First-principles data

transition-state theory on r²SCAN+rVV10 gives MoF6 adsorbed on a full inhibitor layer of 3-hexyne (bound by hexyne → C6H9* + ½ H2; 2.8 per nm²), less one molecule per cell, on pristine TiN(100) (1.78 nm² cell, gas at 10 Pa) (remark: not checked against measurements; its electronic state is in doubt; with estimated vibrations) a log10 θ_mol,eq (fractional, non-reactive) at 400 °C of 0.0.

detailed balance with unit sticking on r²SCAN+rVV10//rev-vdW-DF2 predicts that CH4 adsorbed on the Si-terminated Mo3Si(110) surface (remark: the same calculation in rev-vdW-DF2 missed its lab check on binding energies) has a log10(k_des/s⁻¹) at 200 °C of 10.9, a log10(k_des/s⁻¹) at 300 °C of 11.0 and a log10(k_des/s⁻¹) at 400 °C of 11.1.

rev-vdW-DF2 gives the reaction SiF3* → SiF2* + F* on Mo(111) a Si-F bond length in the transition state (breaking bond) of 2.43 Å, a ν‡ (magnitude of the imaginary frequency, fixed slab) of 130 cm^-1, a Bader charge on the adsorbate in the transition state (net) of -1.17 e and a ΔZPE‡ (forward) of -0.04 eV.

HSE06 on r²SCAN geometries gives a Ga atom (bonded to 4 O; 3.91 Å from the defect) at interstitial H (charge +1; as a hydroxyl; nearest metals Ga at 2.5 Å, In at 2.7 Å, Zn at 2.7 Å, In at 2.9 Å and Ga at 2.9 Å) in non-crystalline In–Ga–Zn oxide with [In]:[Ga]:[Zn] = 1:2:1 (remark: such values missed their lab check; a learned potential made the glass; the sign means little, as η is near 1) a nuclear quadrupole coupling constant C_Q of ⁷¹Ga of -13.6 MHz.

ωB97X-D3(BJ) gives gaseous InBr3(py)⁺ (doublet, cation of: tribromo(pyridine)indium) a distance from the In centre to the nearest ligand Br atom of 2.389 Å, a longest centre–ligand distance r_max(In–Br) of 2.535 Å, a distance between the indium and nitrogen atoms of 2.161 Å, a narrowest Br–In–Br angle of 70 deg, a largest ∠Br–In–Br of 129 deg and a Br-In-N bond angle (min.) of 105 deg.

optB88-vdW//rev-vdW-DF2 gives the surface reaction Al(C2H5)3_ads → Al(C2H5)2_ads + C2H5_ads at the Al/Ni-terminated (110) surface of NiAl (remark: the same calculation in rev-vdW-DF2 missed its lab check) an activation energy (Ea) relative to the adsorbed reactant state of 0.27 eV and an energy of the activated complex relative to the reactant in the gas phase of -0.98 eV.

rev-vdW-DF2 gives hP12-tungsten diboride (P6_3/mmc, #194) (remark: not checked against measurements) a ΔEf of -0.34 eV per atom.

ωB97M-V//ωB97X-D3(BJ) gives the gas-phase dissociation GeFBr⁻ → GeF⁻ + Br (remark: not checked against measurements) a dissociation energy at 0 K of 3.83 eV.

HSE06 (partly with r²SCAN force constants) + T-matrix and Boltzmann transport predicts that antimony incorporated on the aluminum sublattice in corundum (alumina) (charge +2, no free-carrier scattering, averaged over directions) (remark: the same calculation in r2SCAN missed its lab check on dopants that give free carriers; the defect's scattering is probably a little low) has a lattice thermal conductivity κL (300 K, 1e17 defects/cm³) of 37.3 W/(m·K), a kL (300 K, defect conc. 1e18 cm⁻³) of 37.1 W/(m·K), a κL at room temperature with 1 × 10¹⁹ defects/cm³ of 35.6 W/(m·K), a lattice contribution to the thermal conductivity at room temperature with 1 × 10²⁰ defects per cm³ of 27.4 W/(m·K) and a lattice thermal conductivity κL (300 K, 1e21 defects/cm³) of 13.5 W/(m·K).

LAK + Landauer transport gives N at the Σ5 (210)[001] symmetric tilt grain boundary of Rh (fcc) (interstitial, 3.1 solute atoms per nm²) (remark: the same calculation in r2SCAN missed its lab check on pure metals' clean boundaries) an added area-specific resistance vs. the undoped boundary of 0.089 fΩ m², an areal resistance of 0.391 fΩ m², a R̄ of 48.1 % and a Landauer conductance per unit cross-sectional area of 1.231 ×10¹⁵ S/m².

optB88-vdW//rev-vdW-DF2 gives adsorbed CHCHCHC on silicon-terminated MoSi2(10-11) (hexagonal polymorph) (remark: the same calculation in rev-vdW-DF2 missed its lab check) a ΔE_form (ref. CH4(g) and H2(g)) of 4.36 eV.

r2SCAN meta-GGA gives Heusler ScCu2In (Fm-3m, #225) (remark: not checked against measurements) a total Fermi surface area, summed over both spins of 22.6 Å⁻², a mean Fermi velocity vF of 6.83 ×10⁵ m/s and a g(EF), electronic density of states per atom at the Fermi level of 0.375 states/(eV atom).